First-principles data

Task: estimate the r²SCAN+rVV10 with HSE06 band edges result for a cubic ZnS(110)/trigonal Sm2O2Se(01-11) junction (remark: 4f levels left out).
Answer: valence band offset E_v(film) − E_v(substrate) -0.666 eV and conduction band offset E_c(film) − E_c(substrate) -0.233 eV

Task: estimate the r²SCAN+rVV10 result for a film of cubic NaBr(100) on tetragonal CdSiAs2(110), lattice match 2.
Answer: work of interfacial separation 0.256 J m⁻², shortest distance across the interface 2.50 angstrom and interface dipole potential step ΔV -0.748 eV

Task: estimate the r²SCAN with HSE06 band edges result for a Hf3Si2/InAs(001) stack (remark: this method failed a lab check: a barrier's change between two contacts on one III–V crystal; this method failed a lab check: a barrier's change between two nitrides or other such compounds on Si or Ge).
Answer: E_c − E_F at the interface -0.376 eV and E_F − E_v at the interface 0.625 eV

Q: What does r²SCAN+rVV10 give for double-layer V2NiSe4 (remark: this method failed a lab check: work of separation)?
A: The interlayer separation energy is 0.371 J m⁻².

Q: What does a dielectric-dependent hybrid + spin-orbit coupling give for the junction between AgNbO3 and SrHf0.25Sn0.75O3, pseudomorphic on GdScO3(001)?
A: The valence band offset E_v(first layer) − E_v(second layer) is 1.45 eV, the calculated E_g(first layer) is 2.27 eV and the calculated E_g(second layer) is 5.60 eV.

Q: What does r2SCAN meta-GGA give for Bi2Ca2O7 (space group Fd-3m)?
A: The elastic shear modulus is 72 GPa and the elastic modulus is 179 GPa.

Task: estimate the r²SCAN+rVV10 with HSE06 band edges result for rhombohedral Sb2TeSe2(0001) with an orthorhombic ScGe(001) overlayer (remark: this method failed a lab check: a barrier's change between two metals on one substrate).
Answer: E_F − E_v at the interface 0.713 eV

Task: estimate the r²SCAN+rVV10 result for a film of cubic ZnGa2O4(100) on rhombohedral CuGaO2(01-12).
Answer: work of interfacial separation 1.61 J m⁻², shortest distance across the interface 1.91 angstrom and interface dipole potential step ΔV 0.347 eV

Q: What does r²SCAN+rVV10 with HSE06 band edges give for Pa-3 CuS2(100) on P4/nmm LaOCl(001) (remark: this method failed a lab check: a barrier's change between two metals on one substrate)?
A: The E_c − E_F at the interface is 3.02 eV and the E_F − E_v at the interface is 2.58 eV.

Task: estimate the DFT (PBEsol) result for YB2C4 (space group Cmcm).
Answer: elastic shear modulus 88 GPa and elastic modulus 225 GPa

Task: estimate the r²SCAN+rVV10 result for a film of rhombohedral BaB2O4(11-20) on cubic C(110).
Answer: shortest distance across the interface 1.39 angstrom

Q: What does DFT (PBEsol) give for the (311) surface of Ir6Er2B (space group Fm-3m)?
A: The work function is 4.39 eV.

Task: estimate the r²SCAN+rVV10 result for TiS3 monolayer on a Tl(0001) electrode.
Answer: W_ad (unrelaxed) 0.568 J m⁻², interface distance d 3.06 angstrom, contact work function 3.61 eV and vacuum level shift on adding the 2D layer 1.32 eV

Task: estimate the r²SCAN+rVV10 result for a film of cubic PbF2(110) on rhombohedral KSmS2(10-14), lattice match 2.
Answer: work of interfacial separation 0.759 J m⁻², shortest distance across the interface 2.31 angstrom and interface dipole potential step ΔV -0.357 eV

Q: What does r²SCAN+rVV10 with HSE06 band edges give for a hexagonal BaAl2O4(0001)/cubic CdTe(110) junction?
A: The valence band offset E_v(film) − E_v(substrate) is -2.47 eV and the conduction band offset E_c(film) − E_c(substrate) is 1.88 eV.

Q: What does r²SCAN+rVV10 with HSE06 band edges give for a tetragonal SnO2(100)/rhombohedral TeO3(01-12) junction, lattice match 2?
A: The valence band offset E_v(film) − E_v(substrate) is 0.231 eV and the conduction band offset E_c(film) − E_c(substrate) is -0.0626 eV.

Q: What does r²SCAN+rVV10 with HSE06 band edges give for a cubic CsF(100)/cubic ZnRh2O4(100) junction?
A: The valence band offset E_v(film) − E_v(substrate) is -1.71 eV and the conduction band offset E_c(film) − E_c(substrate) is 2.70 eV.

Task: estimate the r²SCAN+rVV10 result for ReErB4 (space group Pbam) (partner: Cu(001), face: (0 0 1)).
Answer: W_ad on Cu(001) (r²SCAN+rVV10) 4.09 J m⁻²

Q: What does r²SCAN+rVV10 give for a film of cubic Au(111) on cubic HgF2(111), lattice match 2 (remark: this method failed a lab check: work of separation)?
A: The work of interfacial separation is 0.923 J m⁻².

Q: What does DFT (PBEsol) give for In2Rh2RuHf (space group P4mm)?
A: The magnetization M is 0.00 μB per atom.

Q: What does r²SCAN+rVV10 give for a film of cubic Li3Sb(100) on orthorhombic Rb2PtS2(001)?
A: The work of interfacial separation is 0.860 J m⁻², the shortest distance across the interface is 2.52 angstrom and the interface dipole potential step ΔV is 2.29 eV.

Task: estimate the r²SCAN+rVV10 result for F-43m AlSb(111)B on R-3m Sb2Te2Se(0001).
Answer: work of interfacial separation 0.482 J m⁻², shortest distance across the interface 3.04 angstrom and interface dipole potential step ΔV 0.238 eV

Task: estimate the r2SCAN meta-GGA result for Ta4NiP (space group Pmc21).
Answer: incompressibility 229 GPa

Q: What does r²SCAN+rVV10 give for a film of HfO2(010) [Pbca] on monoclinic La2Si2O7(011)?
A: The work of interfacial separation is 1.04 J m⁻², the shortest distance across the interface is 1.99 angstrom and the interface dipole potential step ΔV is 1.72 eV.

Q: What does r²SCAN+rVV10 give for Fm-3m BaS(100) on P-4m2 CdZnTe2(001) [zincblende (100)]?
A: The work of interfacial separation is 0.673 J m⁻², the shortest distance across the interface is 2.32 angstrom and the interface dipole potential step ΔV is -1.60 eV.

Task: estimate the r²SCAN+rVV10 result for a film of cubic GaAs(110) on tetragonal Sm2O2Te(103).
Answer: work of interfacial separation 0.664 J m⁻², shortest distance across the interface 1.96 angstrom and interface dipole potential step ΔV 1.02 eV

Task: estimate the r2SCAN meta-GGA result for VTaC (space group P3m1) (partner: Al(001)).
Answer: W_adh with Al(001) (DFT, r²SCAN) 3.05 J m⁻² and r2SCAN wetting ratio with Al(001) 1.42

Task: estimate the r2SCAN meta-GGA result for a Cu/GaP(110) stack.
Answer: energy per unit interface area 1.10 J m⁻²

Q: What does r²SCAN+rVV10 give for WS2 monolayer on a NbN(100) electrode?
A: The W_ad (unrelaxed) is 1.01 J m⁻², the interface distance d is 2.82 angstrom, the contact work function is 3.21 eV and the vacuum level shift on adding the 2D layer is 0.902 eV.

Q: What does DFT (PBEsol) give for the (011) surface of Zr3P (space group Pnma)?
A: The work function is 3.36 eV.

Q: What does r2SCAN meta-GGA give for RuZn (space group Pm-3m)?
A: The mass density is 10.23 g/cm^3, the cohesive energy of the solid is 3.78 eV per atom and the DOS at the Fermi level is 0.678 per eV per atom.

Task: estimate the r²SCAN+rVV10 result for a film of cubic KCl(100) on cubic TlCl(100), lattice match 2.
Answer: work of interfacial separation 0.144 J m⁻², shortest distance across the interface 3.30 angstrom and interface dipole potential step ΔV -0.209 eV